DFT results

cubic Pd3Si in #221 by DFT (PBEsol) → minimum optical phonon frequency ω_min at the Γ point (imaginary modes negative) 29.33 cm⁻¹
monoclinic Rb2AcYSe4 in #10 by DFT (r2SCAN) → minimum optical phonon frequency ω_min at the Γ point (imaginary modes negative) 53.84 cm⁻¹, average high-frequency dielectric constant 4.653, long-wavelength refractive index n∞ averaged over polarisation directions 2.157
cubic MgPd2Sn in #225 by hybrid DFT (HSE06) → minimum optical phonon frequency ω_min at the Γ point (imaginary modes negative) 96.30 cm⁻¹
Fe9Ge in C2/m, at 20 GPa by PET-OMat-S (machine-learned potential) → minimum optical phonon frequency ω_min at the Γ point (imaginary modes negative) 160.6 cm⁻¹
Li2SiSSe2 in Imm2 by hybrid DFT (HSE06) → minimum optical phonon frequency ω_min at the Γ point (imaginary modes negative) 55.64 cm⁻¹
tetragonal PbZnSe2 in #122 by DFT (PBEsol) → minimum optical phonon frequency ω_min at the Γ point (imaginary modes negative) 38.91 cm⁻¹
cubic ordered Ba0.25Sr0.75O in #221, +2% biaxial strain in the (001) plane, other dimensions held by DFT (PBEsol) → minimum optical phonon frequency ω_min at the Γ point (imaginary modes negative) 59.80 cm⁻¹
monoclinic SrCuIn in #12 by DFT (PBEsol) → minimum optical phonon frequency ω_min at the Γ point (imaginary modes negative) 70.34 cm⁻¹, total EPC strength λ 0.447, electron mean free path λ (300 K) 5.765 nm
rhombohedral CdZn3S3Se in #160 by DFT (PBEsol) → minimum optical phonon frequency ω_min at the Γ point (imaginary modes negative) 41.39 cm⁻¹
In2Al2PAs3 in P3m1, +2.4% biaxial strain in the (10-10) plane by PET-MAD-S 1.6 (machine-learned potential) → minimum optical phonon frequency ω_min at the Γ point (imaginary modes negative) 44.62 cm⁻¹
monoclinic Ga3AlN3Sb in #8 by hybrid DFT (HSE06) → minimum optical phonon frequency ω_min at the Γ point (imaginary modes negative) 116.0 cm⁻¹
PbGe12Si3 in P3m1 by GFN1-xTB (tight binding) → minimum optical phonon frequency ω_min at the Γ point (imaginary modes negative) 21.16 cm⁻¹
1T-HfSe2 in P-3m1, at 1.5 GPa by rev-vdW-DF2 → minimum optical phonon frequency ω_min at the Γ point (imaginary modes negative) 98.27 cm⁻¹
Cd4ZnSTe4 in R3m, -0.5% biaxial strain in the (11-20) plane by Stillinger-Weber (force field) → minimum optical phonon frequency ω_min at the Γ point (imaginary modes negative) 31.44 cm⁻¹
alpha-magnesium dichloride in #166, +5.4% shear strain between [1-100] and [11-20] by optPBE-vdW → minimum optical phonon frequency ω_min at the Γ point (imaginary modes negative) 147.2 cm⁻¹
rhombohedral CdIn4Sb4S in #160 by DFT (PBEsol) → minimum optical phonon frequency ω_min at the Γ point (imaginary modes negative) 23.81 cm⁻¹
tetragonal CdY2Ag in #123, -1.2% biaxial strain in the (001) plane by DFT (PBEsol) (remark: doubtful: differences from other cells or methods may come from unequal k-meshes, smearings or other settings) → minimum optical phonon frequency ω_min at the Γ point (imaginary modes negative) 82.63 cm⁻¹
ilmenite-type LiNbO3 in R-3, +2% biaxial strain in the (11-20) plane by DFT (PBEsol) → minimum optical phonon frequency ω_min at the Γ point (imaginary modes negative) 132.0 cm⁻¹
CdO in Fm-3m, +1.6% biaxial strain in the (001) plane, other dimensions held by HISS → minimum optical phonon frequency ω_min at the Γ point (imaginary modes negative) 213.7 cm⁻¹
cubic HfTaV4 in #216 by PET-OMat-S (machine-learned potential) → minimum optical phonon frequency ω_min at the Γ point (imaginary modes negative) 134.0 cm⁻¹
trigonal HfRuI6 in #162, +0.75% biaxial strain in the (0001) plane by rVV10 → minimum optical phonon frequency ω_min at the Γ point (imaginary modes negative) -49.62 cm⁻¹
trigonal Pd2AuIn3 in #164 by BEEF-vdW → minimum optical phonon frequency ω_min at the Γ point (imaginary modes negative) 48.00 cm⁻¹
cubic SrPt4In in #216 by PET-OMat-S (machine-learned potential) → minimum optical phonon frequency ω_min at the Γ point (imaginary modes negative) 44.54 cm⁻¹
In4GaN3As2 in R3m by DFT (PBEsol) → minimum optical phonon frequency ω_min at the Γ point (imaginary modes negative) 24.88 cm⁻¹
Mg2ZrN2 in P-3m1 by hybrid DFT (HSE06) → minimum optical phonon frequency ω_min at the Γ point (imaginary modes negative) 162.1 cm⁻¹
tetragonal V2WRh in #123 by DFT (PBEsol) → minimum optical phonon frequency ω_min at the Γ point (imaginary modes negative) 134.3 cm⁻¹, phonon contribution to the basal-plane electrical resistivity at 300 K 52.04 μΩ·cm, ρph(300 K) along c 68.56 μΩ·cm, total EPC strength λ 1.027, electron mean free path λ (300 K) 2.071 nm
tetragonal LaRhP in #109, -1.6% uniaxial strain along [110] by DFT (PBEsol) → minimum optical phonon frequency ω_min at the Γ point (imaginary modes negative) 85.61 cm⁻¹
orthorhombic Ba2Cd3AgGe4 in #21 by DFT (r2SCAN) → minimum optical phonon frequency ω_min at the Γ point (imaginary modes negative) 37.25 cm⁻¹
hexagonal NaIr3B in #191 by PET-OMAD-S (machine-learned potential) → minimum optical phonon frequency ω_min at the Γ point (imaginary modes negative) 43.19 cm⁻¹
rhombohedral CdGa4Sb4Te in #160 by DFT (PBEsol) → minimum optical phonon frequency ω_min at the Γ point (imaginary modes negative) 26.85 cm⁻¹
Y2SbO2 in I4/mmm by hybrid DFT (HSE06) → minimum optical phonon frequency ω_min at the Γ point (imaginary modes negative) 67.28 cm⁻¹
cubic Ag7Pt in #225 by PET-OMAD-S (machine-learned potential) → minimum optical phonon frequency ω_min at the Γ point (imaginary modes negative) 85.14 cm⁻¹